Computed values

[DFT-HSE06] cubic Y2O3 (Ia-3), Zn on Y's site, charge +2, spin 3/2, on the Y site with 6 O at a mean 2.28 Å, about C3 symmetry, nucleus: Zn with 3 O at 1.94 Å, part of the defect, 2.91 Å from the atom with the most spin (remark: a lower, rearranged state exists; the ground state is unsure; the isotropic part lacks core polarization): ⁶⁷Zn principal hyperfine coupling constant (smallest in magnitude) = -5.59 MHz, intermediate-magnitude principal value of the ⁶⁷Zn hyperfine tensor = -5.93 MHz, principal component of A(⁶⁷Zn) with the largest absolute value = -5.93 MHz
[DFT-HSE06] wurtzite aluminum nitride (#186), (S_N + Zn_Al) complex, charge +1, spin 1/2, about Cs symmetry, nucleus: Zn with 3 N at 1.91 to 2.14 Å and 1 S at 2.23 Å, part of the defect, 2.14 Å from the atom with the most spin (remark: the isotropic part lacks core polarization): ⁶⁷Zn principal hyperfine coupling constant (smallest in magnitude) = -33.0 MHz, intermediate-magnitude principal value of the ⁶⁷Zn hyperfine tensor = -58.5 MHz, principal component of A(⁶⁷Zn) with the largest absolute value = -62.8 MHz
[DFT-HSE06] corundum (alumina), (Ga_Al + Zn_Al) complex, charge 0, spin 1/2, about C1 symmetry, nucleus: Zn with 5 O at 1.91 to 2.16 Å, part of the defect, 2.26 Å from the atom with the most spin (remark: HSE06, which gave the structure, may spread the hole too far; the isotropic part lacks core polarization): ⁶⁷Zn principal hyperfine coupling constant (smallest in magnitude) = -17.3 MHz, intermediate-magnitude principal value of the ⁶⁷Zn hyperfine tensor = -40.3 MHz, principal component of A(⁶⁷Zn) with the largest absolute value = -43.9 MHz
[DFT-HSE06] wurtzite ZnO (P63mc), Li on Zn's site next to Li on Zn's site, charge -1, spin 1/2, about C1 symmetry, nucleus: Zn with 4 O at 1.93 to 1.99 Å, 3.55 Å from the atom with the most spin (remark: the isotropic part lacks core polarization): ⁶⁷Zn principal hyperfine coupling constant (smallest in magnitude) = -1.56 MHz, intermediate-magnitude principal value of the ⁶⁷Zn hyperfine tensor = -1.75 MHz, principal component of A(⁶⁷Zn) with the largest absolute value = -1.94 MHz
[DFT-HSE06] InGaZnO4 (P2/m), N on O's site next to a vacancy of In, Ga and Zn ordered in rows, charge +1, spin 1/2, on the In site with 6 O at a mean 2.19 Å and the O site with 1 Ga and 3 In at a mean 2.15 Å, about C1 symmetry, nucleus: Zn with 4 O at 1.93 to 2.16 Å, 3.84 Å from the atom with the most spin (remark: the isotropic part lacks core polarization): ⁶⁷Zn principal hyperfine coupling constant (smallest in magnitude) = 1.43 MHz, intermediate-magnitude principal value of the ⁶⁷Zn hyperfine tensor = 1.53 MHz, principal component of A(⁶⁷Zn) with the largest absolute value = 2.24 MHz